First-principles data

crystal & system & functional & remark & result \\
\hline
unsupported 6-cation-layer (010) slab cleaved from ferroelectric o-ZrO$_2$ (Pca21) & 2×1 surface cell, polar axis c, bare, 1 Al on the Zr sublattice and 1 interstitial H per 54 Å² cell, dopants in the outermost cation layer & PBEsol on r²SCAN+rVV10 geometries & the same calculation in r2SCAN+rVV10 missed its lab check & E$_{seg}$ (referenced to the film center, negative if favorable) -1.070 eV per Al \\
outward diffusion of N at the stepped Mo(321) surface & the most weakly bound atom of an adsorbed layer of 10.8 N atoms/nm² (6 per cell), with the others left on the surface, from its most stable site up to 2.15 Å deep to that on the surface & rev-vdW-DF2 + harmonic transition-state theory & not checked against measurements; metastable, as a structure with another adatom moved lies lower; a whole plane shifted sideways, so it may depend on the slab's size & base-10 logarithm of the rate constant in s⁻¹ at 200 °C -0.8; base-10 logarithm of the rate constant in s⁻¹ at 300 °C 1.6; base-10 logarithm of the rate constant in s⁻¹ at 400 °C 3.3 \\